DFT (r2SCAN) run on HfTiGe (P4/nmm), on the lattice of HfTiSi finished: average nearest-neighbor distance = 2.694 angstrom, mean distance between the germanium site and the 9 closest atoms = 2.717 angstrom